{"formula": "Ta₃Os₃Be₂Si", "sg": "No. 189", "xc": "DFT-r2SCAN", "net magnetization [Bohr magnetons per atom]": 0.00}
{"formula": "Mg₂In₄GaSn", "sg": "No. 123", "xc": "DFT-PBE", "net magnetization [Bohr magnetons per atom]": 0.00}
{"formula": "BaMnBiF", "sg": "No. 129", "xc": "DFT-r2SCAN", "net magnetization [Bohr magnetons per atom]": 0.00}
{"formula": "KVMo₂O₈", "sg": "No. 164", "xc": "r2SCAN+rVV10", "remark": "the magnetic order is undecided", "net magnetization [Bohr magnetons per atom]": 0.00}